With PBEsol, we obtain for Mo4Cr3WMn4Ga4 (P-43m) a density ρ of 9.688 g cm⁻³, a mean distance to the closest neighbouring atom of 2.548 angstrom, a unit-cell parameter a of 5.939 angstrom and a Ga-site bond length averaged over the 14 nearest neighbours of 2.742 angstrom.
Calculations on Ca4GaTaO8 (Cmmm) with HSE06 yield a photon energy at which the absorption coefficient reaches 10 μm⁻¹ of 5.619 eV, a R at 589 nm of 10.33 %, a n at 589 nm of 1.947, a k at 589 nm of 0.000, a n at 193 nm of 2.302 and a k at 193 nm of 0.518.
With MACE-MPA-0+D3(BJ) (machine-learned potential), we obtain for YSiTe3 (P-31m) a stiffness matrix element C44 of 8.92 GPa and a Poisson's ratio (Voigt–Reuss–Hill average) of 0.218.
With PBEsol, we obtain for TlFeSe2 (C2/m) (-2% uniaxial strain along [010]) (remark: not the ground state; doubtful) an average DOS within approximately ±0.2 eV of the Fermi level of 0.635 states/eV per atom, a strain energy per atom of 2.967 meV per atom and an axial stress under uniaxial loading (tensile positive) of -2.021 GPa.
Calculations on WVSi4C6 (P3m1) with SevenNet-0 (machine-learned potential) yield a Hill shear modulus of 71.15 GPa, an E_VRH of 191.8 GPa, a stiffness matrix element C11 of 290.9 GPa, a stiffness matrix element C12 of 138.3 GPa, a stiffness matrix element C13 of 166.7 GPa and a stiffness matrix element C33 of 398.2 GPa.
With r2SCAN, we obtain for CdZn5Se4Te2 (P31m) (+0.8% biaxial strain in the (0001) plane) a hole effective mass mh* harmonically averaged over directions of 0.297 m_e, a strain energy per atom of 1.070 meV per atom and a mean biaxial stress (tension positive) of 0.925 GPa.
Calculations on InAlPSb (P2221) with SCAN yield a calculated direct band gap of 0.549 eV.
With LDA+SOC, we obtain for Y2FeAu (P4/mmm) (+0.75% biaxial strain in the (001) plane) (remark: doubtful) a largest local magnetic moment (spin contribution) of 0.152 Bohr magnetons.